Within LDA, ordered Cd₀.₂₅Zn₀.₇₅Te (space group No. 115) (remark: doubtful: it includes the strain energy of another functional's geometry) is found to have an enthalpy of formation of -0.37 eV/atom.